CuAuIn2Te4 [P-42m, #111] was studied in r2SCAN with spin-orbit coupling, where its proportion of conduction band edge spin polarization along one axis, r2SCAN meta-GGA equals 50 %, its overall weight of one spin axis in the CB-edge spin texture with the r2SCAN meta-GGA equals 50 % and its valley splitting Δv of the valence band edge at the r²SCAN level equals 0.000 meV.